First-principles data

[DD-RSH-CAM] cubic TiSrO3 (Pm-3m), Cr_{Ti}: nearest-neighbor Cr-O distance (charge state +2) = 1.63 angstrom, chromium displacement from the lattice site in the +2 charge state = 0.23 angstrom, nearest-neighbor Cr-O distance (charge state 0) = 1.90 angstrom, chromium displacement from the lattice site in the 0 charge state = 0.00 angstrom, nearest-neighbor Cr-O distance (charge state -1) = 1.98 angstrom, chromium displacement from the lattice site in the -1 charge state = 0.00 angstrom
[r2SCAN] ZrO2 (Pca2_1), Cr_{i} (remark: this charge state isn't settled): nearest-neighbor Cr-O distance (charge state +6) = 1.74 angstrom, nearest-neighbor Cr-O distance (charge state +5) = 1.77 angstrom, nearest-neighbor Cr-O distance (charge state +4) = 1.82 angstrom, nearest-neighbor Cr-O distance (charge state +3) = 1.89 angstrom, nearest-neighbor Cr-O distance (charge state +2) = 1.91 angstrom, nearest-neighbor Cr-O distance (charge state +1) = 1.95 angstrom